Computed values

monoclinic Ni3 Sb2 Sn2 (Cm), -2% biaxial strain in the (001) plane by SevenNet-0 (machine-learned potential) → energy relative to the unstrained cell 3.799 meV/atom, mean in-plane stress, positive in tension -1.694 GPa
cubic CsPbBr3 by SCAN (remark: doubtful: it includes the strain energy of another functional's geometry) → formation energy -1.54 eV per atom